[PBE] orthorhombic Pt2Pd4GeSi2(110) slab (space group Amm2, no. 38), d_slab = 6.9 Å: density of states within about 0.2 eV of the Fermi level = 0.327 states/eV per atom
[PBEsol] Sn3Ge3N8 (space group R-3m), neutral Li interstitial, 28-atom cell: largest shift of a host atom = 0.269 Å
[PBEsol] rhombohedral Zr2W2C3 (space group R3m, no. 160), neutral C vacancy defect (site 1 of 3), 28-site supercell, all Δμ = 0 relative to the elemental phases: formation energy = 1.78 eV
[rigid-ion Morse (force field)] monoclinic Al4GeO8(001) slab (space group C2/m, no. 12), d_slab = 15.2 Å: surface energy = 2.41 J/m²
[PBE] tetragonal VTaO4 (space group I41md, no. 109): density of states within about 0.4 eV of the Fermi level = 0.307 states/eV per atom, spin polarisation near the Fermi level = 98.37 %, largest spin moment on one atom = 2.007 μB
[PBE] monoclinic ordered Ge0.25Si0.75O2 (space group C2, no. 5), N substitutional on O (site 2 of 4), with 12.5% nitrogen: net spin moment of the cell = 1 μB, largest spin moment on one atom = 0.562 μB
[PBEsol] Th2Al, (101)-oriented film, around 9 angstroms thick, outermost aluminum swapped out for gallium: density of states within about 0.2 eV of the Fermi level = 1.188 states/eV per atom
[PBE] L12 MnZn3 (space group Pm-3m, no. 221), neutral interstitial O atom, Mn-rich environment, 32 atoms per supercell (remark: not the ground state): formation energy = -1.22 eV